Computed values

C7H15NO5 (space group P2_1, no. 4) by r²SCAN+rVV10 -> number of electrons in occupied 2p states per C atom 2.7, occupied C 2p band center relative to the valence band maximum -4.85 eV, number of electrons in occupied 1s states per H atom 0.6, occupied H 1s band center relative to the valence band maximum -5.37 eV, number of electrons in occupied 2p states per O atom 4.8, occupied O 2p band center relative to the valence band maximum -3.00 eV
Ba2FeSe3 (space group Pnma, no. 62) by r²SCAN+rVV10 -> number of electrons in occupied 5p states per Ba atom 6.0, occupied Ba 5p band center relative to the valence band maximum -13.30 eV, number of electrons in occupied 3d states per Fe atom 6.4, occupied Fe 3d band center relative to the valence band maximum -3.31 eV, number of electrons in occupied 4p states per Se atom 5.3, occupied Se 4p band center relative to the valence band maximum -2.72 eV
CuGe4Pt2 (space group R-3m, no. 166) by DFT (r2SCAN) -> spectral extent of optical hyperbolicity 0.00 eV, average imaginary part of the interband relative permittivity (800–2500 nm) 47
ScAu4Zn6 (space group P-6m2) by DFT (r2SCAN) -> interband ε2 at 0.5 eV 100, interband ε2 at 0.75 eV 75, interband ε2 at 1 eV 55, interband ε2 at 1.25 eV 46, interband ε2 at 1.5 eV 33, interband ε2 at 2 eV 22
Ca(H2PO4)2·H2O (space group P-1) by r²SCAN+rVV10 shifted to the HSE06 gap -> optical absorption edge at 1 μm⁻¹ (direct transitions only) 8.51 eV, computed optical absorption onset relative to Eg 0.98 eV, optical absorption edge at 10 μm⁻¹ (direct transitions only) 9.44 eV, direct absorption coefficient at 589 nm 0.00 per μm, photovoltaic efficiency limit of a 0.5 μm film from direct optical transitions 0.0 %
Ca2SiZn5 (space group Cmcm, no. 63) by DFT (r2SCAN) -> spectral extent of optical hyperbolicity 0.00 eV, average imaginary part of the interband relative permittivity (800–2500 nm) 43
BaFMnSb (space group P4/nmm, no. 129) by r²SCAN+rVV10 -> me* (∥ ab) 1.8 m_e, effective mass of electrons along the crystallographic c axis 3.0 m_e
Cs2BaZnBi2 (space group Pmc21) by r²SCAN+rVV10 -> average Bader charge of Cs 0.64 e, average Bader charge of Ba 1.30 e, average Bader charge of Zn 0.08 e, average Bader charge of Bi -1.33 e
Fe6Ge6Mn (space group Immm, no. 71) by DFT (r2SCAN) -> electronic density of states at the Fermi level N(EF) 0.40 per eV per atom
Ga4Hf2Y (space group I4/mmm, no. 139) by DFT (r2SCAN) -> position of the reflectivity dip 620 nm, reflectance at the dip 43 %
C6H5N5 (space group P-1, no. 2) by r²SCAN+rVV10 -> hull distance 261 meV per atom, E_coh 5.04 eV per atom, ρ 1.61 g/cm³
Fe5Si (space group P4/mmm) by DFT (r2SCAN) -> spontaneous magnetization 2.07 T, spin polarisation P(EF) -23 %